Simulation summary

Compound; Space group; Case; Method; Result; experimental value
PbSnS2 (10-10) surface; P-3m1; 8.3-Å-thick slab; HISS; EA 3.86 eV; -
SrCuO2; P21/m; -; DFT-PBEsol; "cell parameter a 3.583 Å; b-axis lattice constant 3.911 Å; unit cell dimension c 8.243 Å; calculated density 5.394 g cm⁻³; mean NN distance 2.030 Å; average distance between Sr and its 7 nearest neighbours 2.600 Å"; SrCuO2 (Cmcm): density = 5.32 g/cm³ (single crystal, X-ray density)